Simulation summary

- rutile molybdenum dioxide [P4₂/mnm], (001) facet, 6.4 Å thick layer: CHGNet 0.3.0 (machine-learned potential) surface energy 1.02 J/m2
- alpha-iron, (111) facet, 8.9 Å thick layer: PBE (remark: doubtful: it includes the strain energy of another functional's geometry) surface energy 2.99 J/m2; vs observed: Fe (Im-3m): mean surface energy = 1.95 J/m²
- TiZrN [Cmmm], (010) facet, 11.5 Å thick layer: PBE surface energy 2.43 J/m2
- ordered Sc₀.₆In₀.₄N [C2/m], (100) facet, 18.4 Å thick layer: PET-OMAD-S (machine-learned potential) surface energy 2.41 J/m2
- CaCd2P2 [P-3m1], (11-20) surface, 4.3 Å film: PET-OMAD-S+D3(BJ) (machine-learned potential) surface energy 1.13 J/m2
- α-quartz silica, (0001) facet, 5.5 Å thick layer: PBEsol surface energy 2.34 J/m2; vs observed: SiO2 (quartz, P3121): mean surface energy = 0.78 J/m² (powder)
- Al₂Ru [I4/mmm], (110) facet, 17.7 Å thick layer: PET-MAD-S 1.6 (machine-learned potential) surface energy 1.86 J/m2
- Cd₂ZnSe₂Te [P3m1], (112̄0) facet, 8.8 Å thick layer: MACE-MPA-0 (machine-learned potential) surface energy 0.24 J/m2
- MoWTa [Fmm2], (010) facet, 6.9 Å thick layer: PBE surface energy 2.93 J/m2
- W₂Al [Fmmm], (001) facet, 6.5 Å thick layer: PBEsol surface energy 3.93 J/m2
- ordered In₀.₄Ga₀.₆As [C2], (100) facet, 13.9 Å thick layer: PBEsol surface energy 0.83 J/m2
- ZB indium phosphide, (110) facet, 10.5 Å thick layer: MACE-MPA-0+D3(BJ) (machine-learned potential) surface energy 0.78 J/m2; vs observed: surface energy = 0.86 J/m² ((110) face, fracture surface energy)
- WGeSi [Cmcm], (001) facet, 7.0 Å thick layer: r2SCAN (remark: doubtful: it includes the strain energy of another functional's geometry) surface energy 2.05 J/m2
- Heusler GaPd₂Li, (110) facet, 6.3 Å thick layer: PBEsol surface energy 1.23 J/m2
- CrB-type YGe, (110) facet, 12.0 Å thick layer: PBE surface energy 1.49 J/m2
- monoclinic hafnia, (010) facet, 7.7 Å thick layer: LDA (remark: doubtful: it includes the strain energy of another functional's geometry) surface energy 3.06 J/m2
- HfGeO₄ (hafnium germanate) [Cmmm], (010) facet, 13.4 Å thick layer: PBEsol (remark: doubtful: it includes the strain energy of another functional's geometry) surface energy 1.22 J/m2
- η-Zn₂Mg, (101̄0) facet, 13.4 Å thick layer: LDA (remark: doubtful: it includes the strain energy of another functional's geometry) surface energy 1.34 J/m2
- GaInPSb [P3m1], (112̄0) facet, 8.5 Å thick layer: PBE surface energy 0.16 J/m2
- MgGeO₃ (magnesium metagermanate) [C2/m], (100) facet, 11.6 Å thick layer: rigid-ion Morse (force field) surface energy 1.16 J/m2
- MgCuFeMo [P4mm], (110) facet, 7.5 Å thick layer: RPBE (remark: doubtful: it includes the strain energy of another functional's geometry) surface energy 1.46 J/m2
- ordered In₀.₅Al₀.₅N [P3m1], (112̄0) facet, 8.3 Å thick layer: PBE (remark: doubtful: it includes the strain energy of another functional's geometry) surface energy 1.40 J/m2
- SnS (tin monosulfide) [Pnma], (010) facet, 6.0 Å thick layer: MACE-MPA-0 (machine-learned potential) surface energy 0.41 J/m2
- CaMn2Ge2 [I4/mmm], (100) surface, 7.9 Å film: r2SCAN (remark: doubtful: it includes the strain energy of another functional's geometry) surface energy 1.37 J/m2
- AuPd₂ [Cmcm], (001) facet, 4.0 Å thick layer: EAM (force field) surface energy 1.45 J/m2
- ZrTiO4 [P2/c], (001) surface, 5.1 Å film: PBEsol surface energy 1.10 J/m2
- LaTaO₄ (lanthanum tantalate) [C2/m], (001) facet, 14.2 Å thick layer: PBEsol surface energy 0.90 J/m2
- CoPtSi4 [R-3m], (11-20) surface, 5.8 Å film: SevenNet-l3i5 (machine-learned potential) surface energy 1.31 J/m2
- high-temperature clinoenstatite (magnesium metasilicate) [C2/c], (001) facet, 5.0 Å thick layer: SevenNet-0 (machine-learned potential) surface energy 1.04 J/m2
- Co₂Fe₃ [I4/mmm], (001) facet, 21.1 Å thick layer: PBEsol surface energy 2.95 J/m2
- CoIrGeSi [P2₁], (100) facet, 18.4 Å thick layer: PBEsol surface energy 1.90 J/m2
- rocksalt silver chloride, (001) facet, 8.4 Å thick layer: PBE surface energy 0.13 J/m2